DFT results

* KGdFeO3 (space group Cmcm): r²SCAN+U occupation n_3p per K atom 6.0, centre of gravity of the occupied K 3p states with respect to the top of the valence band -13.96 eV, occupation n_5d per Gd atom 1.3, centre of gravity of the occupied Gd 5d states with respect to the top of the valence band -3.47 eV, occupation n_4f per Gd atom 7.1, centre of gravity of the occupied Gd 4f states with respect to the top of the valence band -3.15 eV